DFT results

Cl_N in an amorphous-HfO₂ stack with TiN(001) electrodes on both sides (electrode plane in contact with the oxide, interface 1, first shell of 5 Ti, defect coverage 8.6×10¹³ cm⁻²) was studied in DFT-PBEsol (remark: one site in one model), where its net atomic charge of Cl from Bader analysis equals -0.78 e.